Simulation summary

When HfCr2N3 [I4/mmm] is calculated with MACE-MPA-0 (machine-learned potential), the formation energy is -0.91 eV per atom.